Computed values

Q: What does r2SCAN+U give for Sr2MnWO6 (P2_1/c) (temperature: 600 K)?
A: The frequency below which phonons contribute 50% of κ_L is 56 1/cm and the frequency below which phonons contribute 90% of κ_L is 336 1/cm.